monoclinic Zn2SSe (Cm)
functional: PBEsol
minimum distance from Zn to any other atom: 2.319 Å